Simulation summary

We ran r²SCAN on the Fe-Co-Ga compound Fe₄CoGa (#123) and found that its formation energy is -0.08 eV per atom.

When CuHg2AlTe4 (Pmn21) is calculated with r²SCAN, the formation energy is -0.31 eV per atom.

When Ti15In (P-6m2) (no spin) is calculated with r²SCAN, the formation energy is -0.02 eV per atom.

We ran r2SCAN+D4 on silver tantalum fluoride (AgTa₂F₁₂) (#2) and found that its formation energy is -3.08 eV per atom.